formula & space group & case & method & density of states within about 0.4 eV of the Fermi level [states/eV per atom] & largest spin moment on one atom [μB] \\
\hline
tetragonal CoPdSi & P4/nmm & point defect Ga_Si, on 1 of 8 sublattice sites & LDA & 0.897 & 0.687 \\